DFT results

| crystal | space group | case | theory | strain-induced change in total energy [meV/atom] | average in-plane stress (tensile positive) [GPa] |
|---|---|---|---|---|---|
| PbZrO₃ | #99 | (001) in-plane biaxial strain of -0.75% | PET-MAD-S 1.6 (machine-learned potential) | 1.160 | -1.694 |
| ordered Mg₀.₅Cd₀.₅Se₀.₂₅Te₀.₇₅ | #42 | (001) in-plane biaxial strain of +0.8% | GGA-PBEsol | 0.423 | 0.296 |